Calculated properties

According to MACE-MPA-0 (machine-learned potential), the Co-Pt-Cu compound CoPtCu (space group P3m1) ((0001)-plane biaxial strain: -0.8%) has an average volume per atom of 13.1 Å^3/atom.

At the LDA level, a two-dimensional structure of Sb2SeTe2 (+1.5% in-plane biaxial strain) shows an elastic strain energy of 3.383 meV atom⁻¹ and an average in-plane stress (tensile positive) of 1.216 N/m.

According to GGA-PBEsol, HfTa2Nb2C5 (space group R-3m) (-4.5% biaxial strain in the (0001) plane, other dimensions held) has a N(E) within ~0.2 eV of EF of 0.283 states/eV per atom.

According to GGA-PBE, Pb4SSeTe2 (space group Pm) (at 0.5 GPa) has an average volume per atom of 38.8 Å^3/atom.

According to GGA-PBE, RuPdNi2Ge4 (space group Pm) (remark: doubtful: the average over energy may be far from the value at the Fermi level itself, and can even change the other way) has a N(E) within ~0.2 eV of EF of 0.322 states/eV per atom.

At the GGA-PBEsol level, rutile HfO2 (space group P42/mnm) (remark: without LO-TO splitting) shows a maximum zone-center phonon frequency (no LO-TO splitting) of 799 cm⁻¹. In experiments on HfO2 (monoclinic, P21/c), the highest zone-centre phonon is 774 cm⁻¹ (highest Raman-active mode, Raman spectroscopy).

According to PET-OMat-S (machine-learned potential), W5Mo2 (space group Fmmm) (remark: without LO-TO splitting) has a maximum zone-center phonon frequency (no LO-TO splitting) of 236 cm⁻¹.

At the revPBE level, the Ag-Au-Ga compound AgAu2Ga (space group F-43m) shows a N(E) within ~0.2 eV of EF of 0.355 states/eV per atom and a ⟨vF⟩ of 9.190 10⁵ m/s.

According to GGA-PBEsol, Cu2GePbS4 (space group I-4) ((001)-plane biaxial strain: -1.2%) (remark: without LO-TO splitting) has a maximum zone-center phonon frequency (no LO-TO splitting) of 346 cm⁻¹.

At the GGA-PBE level, GaAl2Cl9 (gallium aluminum chloride) (space group P-3m1) shows an average volume per atom of 26.4 Å^3/atom.

According to LDA, Sn2TiS6 (tin titanium sulfide) (space group C2/m) (remark: doubtful: it includes the strain energy of another functional's geometry) has a formation enthalpy of -0.75 eV/atom.

At the GGA-PBEsol level, GeO6SnTi2 (space group P4/mmm) shows a bulk modulus B0 of 194 GPa.

According to GGA-PBEsol, Sc3TaO7 (scandium tantalum oxide) (space group C2221) ((001)-plane biaxial strain: +2%) has an average electron effective mass of 1.41 m₀.

At the GGA-PBE level, Tc2FeAs (technetium iron arsenide) (space group I-4) shows a formation enthalpy of -0.04 eV/atom.

At the GGA-PBEsol level, Ga5InPSb5 (space group Pmm2) shows a lattice constant a of 4.282 angstrom, a unit-cell edge length b of 4.284 angstrom, a unit cell dimension c of 18.23 angstrom, a crystallographic density Dx of 5.477 g/cc and an average nearest-neighbor distance ⟨dNN⟩ of 2.603 angstrom.

According to revTPSS, GeLi8O6 (space group R-3) (remark: doubtful: it includes the strain energy of another functional's geometry) has a formation enthalpy of -1.93 eV/atom.